Simulation summary

Compound, Symmetry, Case, Theory, Theoretical minimum direct band gap [eV], measured
Mg₂HgZnS₄, I4̄2m, +0.75% shear strain between [100] and [001], PBEsol, 1.687, -
Cd₇ZnSeTe₇, R3m, -, HSE06, 1.252, -
rocksalt InN, Fm3̄m, -, HSE06, 1.796, "InN (P63mc): band gap = 0.7 eV (300 K, direct)"
C₃H₆CrN₂O₆, P2₁/m, -, PBEsol0, 3.637, -